PET-OMat-S (machine-learned potential) run on Li3Ge2 (P4/mbm) finished: bulk elastic modulus = 34 GPa
DFT-PBEsol run on ordered HfGe0.5Si0.5Se (#115) finished: bulk elastic modulus = 123 GPa
DFT-PBE run on copper finished: bulk elastic modulus = 134 GPa [observed: bulk modulus = 140 GPa (fcc)]
optB86b-vdW run on Pb3SnO (#221) finished: bulk elastic modulus = 60 GPa
PET-MAD-S 1.6 (machine-learned potential) run on Ga6BSb7 (#160) finished: bulk elastic modulus = 53 GPa
PET-OMat-S (machine-learned potential) run on TiZn (Pm-3m), on the lattice of MnZn finished: bulk elastic modulus = 197 GPa
PET-OMat-S (machine-learned potential) run on ordered Ba0.5Ca0.5Si2 (#164) finished: bulk elastic modulus = 53 GPa
optB88-vdW run on rock salt lanthanum monosulphide finished: bulk elastic modulus = 85 GPa [observed: bulk modulus = 83 GPa (fcc)]
DFT-PBEsol run on ordered HgSe0.5Te0.5 (#156) finished: bulk elastic modulus = 45 GPa
DFT-PBEsol run on K4CdAs2 (#166) finished: bulk elastic modulus = 16 GPa
MACE-MPA-0 (machine-learned potential) run on Ga2AlInO6 (R3) finished: bulk elastic modulus = 184 GPa
DFT-PBE run on V3InN4 (Pm-3m) (remark: not the ground state; doubtful) finished: bulk elastic modulus = 223 GPa
PET-OMAD-S+D3(BJ) (machine-learned potential) run on wurtzite aluminium antimonide (#186) finished: bulk elastic modulus = 55 GPa [observed: AlSb (zincblende, F-43m): bulk modulus = 58 GPa]
WC run on cubic perovskite AgMgF3 (Pm-3m) finished: bulk elastic modulus = 88 GPa
Stillinger-Weber (force field) run on ordered Hg0.5Cd0.5Se (#156) finished: bulk elastic modulus = 53 GPa
BLYP run on InOH (Fddd) finished: bulk elastic modulus = 97 GPa
MACE-MPA-0 (machine-learned potential) run on InPbS2 (#123) finished: bulk elastic modulus = 54 GPa
MACE-MPA-0 (machine-learned potential) run on Ag2GeTe3 (#9) finished: bulk elastic modulus = 33 GPa
MACE-MPA-0 (machine-learned potential) run on Ta2MoCo9 (#160) finished: bulk elastic modulus = 232 GPa
EAM (force field) run on Co2NiCu2 (#160) finished: bulk elastic modulus = 146 GPa
SevenNet-l3i5 (machine-learned potential) run on MnAlSn (#129) finished: bulk elastic modulus = 65 GPa
DFT-PBEsol run on L12 LaTl3 (Pm-3m) finished: bulk elastic modulus = 54 GPa
DFT-PBE run on wurtzite aluminum monophosphide (#186) finished: bulk elastic modulus = 82 GPa [observed: AlP (F-43m): bulk modulus = 95 GPa]
DFT (LDA) run on InGaAsBi (#25) finished: bulk elastic modulus = 52 GPa